{"compound": "rhombohedral ordered Ga0.5Al1.5PBi", "space_group": "R3m", "system": "under biaxial strain of +1.5% in the (0001) plane", "method": "r2SCAN", "lattice constant a [Å]": 4.241, "lattice constant c [Å]": 40.89, "density [g/cm³]": 4.933, "mean distance to the nearest neighbour [Å]": 2.501, "shortest distance from Ga to its first shell of neighbours [Å]": 2.532, "longest distance from Ga to its first shell of neighbours [Å]": 2.736}